DFT results

Task: estimate the r2SCAN meta-GGA result for Cu on Ni's site in amorphous Ni50Zr50 (mean over sites) (remark: not checked against measurements; a learned potential made the glass; only 1 site gave a value; sites were chosen for an easy hop of the host's atom).
Answer: binding energy with an adjacent nickel vacancy, positive when binding is favorable -0.01 eV and energy barrier for hopping into an adjacent Ni vacancy 0.55 eV

Q: What does RPBE on r2SCAN geometries give for Cu at an Ni site in a-Ni$_{55}$W$_{45}$ (mean over sites) (remark: not checked against measurements; a learned potential made the glass; only 1 site gave a value; sites were chosen for an easy hop of the host's atom)?
A: The binding energy with an adjacent nickel vacancy, positive when binding is favorable is -0.15 eV and the energy barrier for hopping into an adjacent Ni vacancy is 1.67 eV.